We ran HSE06+D3 on Sr2SeI2 (P-3m1) (on the lattice of Sr2TeI2) and found that its computed band gap is 3.96 eV.